{"compound": "reaction W(CH3)6(g) + 3 chd(g) → W(s) + 3 C6H6(g) + 6 CH4(g)", "system": "chd: 1,3-cyclohexadiene", "method": "rev-vdW-DF2", "remark": "this method missed its lab check, putting depositions too far uphill", "ΔEel for the reaction [eV]": -7.80, "thermodynamic driving force as ΔG of reaction at 200 °C, each gas at 1 bar [eV]": -10.85, "thermodynamic driving force as ΔG of reaction at 300 °C, each gas at 1 bar [eV]": -11.45, "thermodynamic driving force as ΔG of reaction at 400 °C, each gas at 1 bar [eV]": -12.03}